Computed values

We ran a dielectric-dependent hybrid + spin-orbit coupling on the β-AlGaO3–β-(Al0.125Ga0.875)2O3 heterointerface, coherently strained to (001)-oriented β-Al1.25Ga0.75O3 and found that its conduction band offset E_c(second layer) − E_c(first layer) is -0.807 eV, its calculated E_g(first layer) is 6.410 eV and its calculated E_g(second layer) is 5.494 eV.
We ran HSE06 + spin-orbit coupling on the GaN–InGaN (In content 37.5%) heterointerface, coherently strained to (0001)-oriented ZnO and found that its conduction band offset E_c(second layer) − E_c(first layer) is -0.867 eV, its calculated E_g(first layer) is 3.036 eV and its calculated E_g(second layer) is 1.871 eV.
We ran a dielectric-dependent hybrid + spin-orbit coupling on the LaScO3–La0.5Y0.5Sc0.75In0.25O3 heterointerface, coherently strained to (001)-oriented LaScO3 (remark: this method failed a lab check: barrier for electrons) and found that its conduction band offset E_c(second layer) − E_c(first layer) is 0.240 eV.
When the PbSnO3–LaScO3 heterointerface, coherently strained to (001)-oriented LaScO3 is calculated with a dielectric-dependent hybrid + spin-orbit coupling (remark: this method failed a lab check: barrier for electrons), the conduction band offset E_c(second layer) − E_c(first layer) is 2.502 eV.
When LaGa0.75Lu0.25O3/SrZr0.5Ti0.5O3 on SrTiO3(001) is calculated with a dielectric-dependent hybrid + spin-orbit coupling (remark: this method failed a lab check: barrier for electrons), the conduction band offset E_c(second layer) − E_c(first layer) is -1.933 eV.
When the In0.8125Al0.125Ga0.0625As–InGaAs (In content 75%) heterointerface, coherently strained to (001)-oriented In0.9375Ga0.0625P is calculated with HSE06 + spin-orbit coupling, the conduction band offset E_c(second layer) − E_c(first layer) is -0.138 eV, the valence band offset E_v(first layer) − E_v(second layer) is -0.049 eV, the calculated E_g(first layer) is 0.640 eV and the calculated E_g(second layer) is 0.453 eV.
When the Al0.125Ga0.875As0.375P0.625–AlAs heterointerface, coherently strained to (001)-oriented GaAs is calculated with HSE06 + spin-orbit coupling, the conduction band offset E_c(second layer) − E_c(first layer) is -0.074 eV, the valence band offset E_v(first layer) − E_v(second layer) is 0.329 eV, the calculated E_g(first layer) is 1.717 eV and the calculated E_g(second layer) is 1.971 eV.
When the Ge–Zn0.1875Mg0.8125S0.9375Te0.0625 heterointerface, coherently strained to (110)-oriented GaAs is calculated with HSE06 + spin-orbit coupling (remark: this method failed a lab check: barrier for electrons), the conduction band offset E_c(second layer) − E_c(first layer) is 0.324 eV.
We ran a dielectric-dependent hybrid + spin-orbit coupling on the SrTiO3–AgTa0.75Sb0.25O3 heterointerface, coherently strained to (001)-oriented SrTiO3 (remark: this method failed a lab check: barrier for electrons) and found that its conduction band offset E_c(second layer) − E_c(first layer) is 0.162 eV.
We ran a dielectric-dependent hybrid + spin-orbit coupling on the β-(In0.125Ga0.875)2O3–β-Al1.25In0.25Ga0.5O3 heterointerface, coherently strained to (001)-oriented β-Ga2O3 and found that its conduction band offset E_c(second layer) − E_c(first layer) is 0.834 eV, its calculated E_g(first layer) is 4.863 eV and its calculated E_g(second layer) is 5.923 eV.
When the InAlSb (In content 6.25%)–InAlSb (In content 31.25%) heterointerface, coherently strained to (110)-oriented In0.3125Al0.6875Sb is calculated with HSE06 + spin-orbit coupling, the conduction band offset E_c(second layer) − E_c(first layer) is 0.031 eV, the valence band offset E_v(first layer) − E_v(second layer) is -0.079 eV, the calculated E_g(first layer) is 1.390 eV and the calculated E_g(second layer) is 1.342 eV.
When the AlGaSb (Al content 12.5%)–InAs heterointerface, coherently strained to (001)-oriented GaSb is calculated with HSE06 + spin-orbit coupling, the conduction band offset E_c(second layer) − E_c(first layer) is -0.973 eV, the valence band offset E_v(first layer) − E_v(second layer) is 0.519 eV, the calculated E_g(first layer) is 0.716 eV and the calculated E_g(second layer) is 0.263 eV.
When β-AlIn0.25Ga0.75O3/β-Al0.25In0.25Ga1.5O3 on β-Ga2O3(001) is calculated with a dielectric-dependent hybrid + spin-orbit coupling, the conduction band offset E_c(second layer) − E_c(first layer) is -0.536 eV, the calculated E_g(first layer) is 5.706 eV and the calculated E_g(second layer) is 5.036 eV.
When GaAs/In0.375Al0.625As0.5P0.5 on GaAs(110) is calculated with HSE06 + spin-orbit coupling, the conduction band offset E_c(second layer) − E_c(first layer) is 0.113 eV, the valence band offset E_v(first layer) − E_v(second layer) is 0.484 eV, the calculated E_g(first layer) is 1.304 eV and the calculated E_g(second layer) is 1.901 eV.
We ran a dielectric-dependent hybrid + spin-orbit coupling on the β-(In0.125Ga0.875)2O3–β-Al1.25In0.5Ga0.25O3 heterointerface, coherently strained to (010)-oriented β-Ga2O3 and found that its conduction band offset E_c(second layer) − E_c(first layer) is 0.631 eV, its calculated E_g(first layer) is 4.846 eV and its calculated E_g(second layer) is 5.590 eV.
We ran HSE06 + spin-orbit coupling on the ZnCdS (Zn content 12.5%)–HgMgS (Hg content 62.5%) heterointerface, coherently strained to (110)-oriented InP and found that its conduction band offset E_c(second layer) − E_c(first layer) is -0.417 eV, its valence band offset E_v(first layer) − E_v(second layer) is -0.169 eV, its calculated E_g(first layer) is 2.081 eV and its calculated E_g(second layer) is 1.495 eV.